DFT results

According to r²SCAN, orthorhombic Ru6TiSi5 in Cmmm (uniaxial [010] strain of +1%) has a unit-cell parameter a of 4.126 angstrom, a cell parameter along the b axis of 12.59 angstrom, a c-axis length of 5.859 angstrom, a theoretical density of 8.670 g/cc, a mean nearest-neighbor separation of 2.521 angstrom and a shortest bond length from Ru to its first coordination sphere of 2.502 angstrom.

Experimentally, unstrained C (diamond, Fd-3m) has an electron mass of 0.386 m_e (single crystal, conductivity, time-resolved cyclotron resonance). According to r²SCAN, monoclinic C in C2/m (uniaxial [100] strain of +1%, laterally clamped) has a m_e* of 0.43 m0.

According to PBEsol, B20 CrGe (-1% isotropic strain within the (001) plane) has a net magnetization of 0.35 μB per atom.

At the PBEsol level, MgNi5 in Cmmm shows a G_H of 83.50 GPa, a VRH-averaged elastic modulus E of 215.8 GPa, a Poisson's ratio from the Hill-averaged bulk and shear moduli of 0.292, a longitudinal sound speed in the polycrystalline material of 6.011 km s⁻¹, a S-wave velocity of the polycrystalline material of 3.258 km s⁻¹ and an elastic-constant Debye temperature T_D of 484.1 K.